First-principles data

compound	symmetry	case	theory	remark	result
monoclinic ZrO2	P2_1/c, no. 14	H–Nb defect pair (H_i–Nb_Zr), charge +1, spin 1/2, about C1 symmetry, nucleus: Zr with 7 O at 2.05 to 2.26 Å, 3.54 Å from the atom with the most spin	r²SCAN on HSE06 geometries	not checked against measurements	e²qQ/h (⁹¹Zr) -21.8 MHz
ZrSiO4	I4_1/amd, no. 141	oxygen divacancy (VO–VO), charge -3, spin 1/2, about C1 symmetry, nucleus: Zr with 6 O at 2.13 to 2.72 Å and 1 Zr at 3.09 Å, 3.09 Å from the atom with the most spin	r²SCAN on HSE06 geometries	not checked against measurements	e²qQ/h (⁹¹Zr) -38.8 MHz
HfZrO4	Pc, no. 7	N–N defect pair (NO–NO), polar orthorhombic phase, Hf and Zr in alternate (001) planes, charge +1, spin 1/2, on the O site with 1 Hf and 2 Zr at a mean 2.11 Å and the O site with 1 Hf and 2 Zr at a mean 2.11 Å, about C1 symmetry, nucleus: Zr with 5 O at 2.05 to 2.22 Å and 2 N at 2.06 to 2.20 Å, 2.06 Å from the atom with the most spin	hybrid DFT (HSE06)	-	e²qQ/h (⁹¹Zr) 53.2 MHz; quadrupole asymmetry parameter 0.67; Voronoi spin population of the atom -0.002 electrons; PAW-sphere s spin population of the atom -0.001 electrons; d contribution to the site's PAW-sphere spin magnetisation -0.005 electrons; f-projected spin magnetization within the atom's PAW sphere 0.001 electrons